DFT results

r2SCAN+rVV10 predicts that Na2UTe3 (C2/m) has a net magnetic moment μ of 0.33 Bohr magnetons per atom.